DFT results

triclinic NiV2O6
functional: r2SCAN+U
heat of formation: -2.11 eV per atom

RuVO5 (P-1)
functional: r2SCAN+rVV10
heat of formation: -1.77 eV per atom

VRhGa2 (Fm-3m), nonmagnetic calculation
functional: r2SCAN meta-GGA
heat of formation: -0.23 eV per atom

FePt2Cu (I4/mmm)
functional: r2SCAN meta-GGA
heat of formation: -0.33 eV per atom

CaNiMoO6 (P-1)
functional: r2SCAN+U
heat of formation: -1.96 eV per atom

K2Pd3Ge (R-3m)
functional: r2SCAN-L
heat of formation: -0.25 eV per atom

KTiF4 (Pnma)
functional: r2SCAN+U
heat of formation: -3.55 eV per atom

Mn3B (P4_2/n)
functional: r2SCAN meta-GGA
heat of formation: -0.17 eV per atom

Ge2WN4 (P63/mmc)
functional: r2SCAN meta-GGA
heat of formation: -0.35 eV per atom

TiWC2 (P6_3/mmc)
functional: r2SCAN meta-GGA
heat of formation: -0.48 eV per atom

Li2MnSiO4(O2) (P2_1/m)
functional: r2SCAN meta-GGA
heat of formation: -2.16 eV per atom

Cu3SF (R32)
functional: r2SCAN+rVV10
heat of formation: -0.57 eV per atom

Hf3Si5 (P-6m2)
functional: r2SCAN meta-GGA
heat of formation: -0.34 eV per atom

AgGaTeI2 (Cm)
functional: r2SCAN+rVV10
heat of formation: -0.40 eV per atom

Ca2MgO3 (Cmc2_1)
functional: r2SCAN meta-GGA
heat of formation: -3.08 eV per atom

PdCu2Bi (P3)
functional: r2SCAN+rVV10
heat of formation: 0.00 eV per atom

Re2FeB6 (P63/mmc)
functional: r2SCAN meta-GGA
heat of formation: -0.34 eV per atom

VNi6Al (P4/mmm)
functional: r2SCAN meta-GGA
heat of formation: -0.35 eV per atom

Bi4GeSe4 (P-3m1)
functional: r2SCAN+D4
heat of formation: -0.26 eV per atom

Au2Ga2SiO4 (P-4)
functional: r2SCAN meta-GGA
heat of formation: -1.42 eV per atom

SrLa2GeO6 (Pna2_1), nonmagnetic calculation
functional: r2SCAN+U
heat of formation: -3.23 eV per atom

CuZrO3 (P2_1/c)
functional: r2SCAN meta-GGA
heat of formation: -2.50 eV per atom

Rh2PdSi3 (P2_1/c)
functional: r2SCAN meta-GGA
heat of formation: -0.77 eV per atom

In3N (P-3m1)
functional: r2SCAN meta-GGA
heat of formation: 0.07 eV per atom

Sc2Ta2N (C2/m)
functional: r2SCAN meta-GGA
heat of formation: -0.84 eV per atom

MgPdBi2 (P3m1)
functional: r2SCAN+rVV10
heat of formation: -0.36 eV per atom

La3Au5Si2 (Cm)
functional: r2SCAN meta-GGA
heat of formation: -0.84 eV per atom

AgCuSF6 (Cmcm)
functional: r2SCAN+rVV10
heat of formation: -1.43 eV per atom

Gd2RuO5 (P2_1/c)
functional: r2SCAN+rVV10
heat of formation: -2.82 eV per atom

TaNiB (Pnma)
functional: r2SCAN meta-GGA
heat of formation: -0.67 eV per atom

CoRu4Rh3 (P-6m2)
functional: r2SCAN meta-GGA
heat of formation: 0.08 eV per atom

Ti11SnN11 (P4/mmm)
functional: r2SCAN meta-GGA
heat of formation: -1.80 eV per atom